r2SCAN meta-GGA run on Ba4Au2WO6 (P-3m1, No. 164) finished: formation energy = -2.32 eV atom⁻¹
r²SCAN+U run on NaBa8Cu3(AsO4)7(SO4) (P1, No. 1) finished: formation energy = -2.20 eV atom⁻¹
r2SCAN meta-GGA run on Ca10(O2)(PO4)6 (P-3, No. 147) finished: formation energy = -3.09 eV atom⁻¹
r2SCAN meta-GGA run on LiSiB6 (R-3m, No. 166) finished: formation energy = -0.12 eV atom⁻¹
DFT (PBEsol) run on Sr3MgOs2Si3 (P4/nmm) finished: formation energy = -0.40 eV atom⁻¹
r2SCAN meta-GGA run on Li2Mg2W2O9 (P-3c1) finished: formation energy = -2.58 eV atom⁻¹
MS2 run on Sr7Nb2O12 (P2/c, No. 13) finished: formation energy = -2.92 eV atom⁻¹
r2SCAN meta-GGA run on Ag6HgAl6O13 (R-3) finished: formation energy = -2.01 eV atom⁻¹
r2SCAN meta-GGA run on Cd2Au2O7 (Fd-3m) finished: formation energy = -0.47 eV atom⁻¹
r²SCAN+rVV10 run on Ag2MnCrSe4 (R3m, No. 160) finished: formation energy = -0.53 eV atom⁻¹
r²SCAN+rVV10 run on Ga2GeTe4 (R-3m, No. 166) finished: formation energy = -0.23 eV atom⁻¹
r²SCAN+rVV10 run on NaSbN2 (R-3m, No. 166) finished: formation energy = -0.06 eV atom⁻¹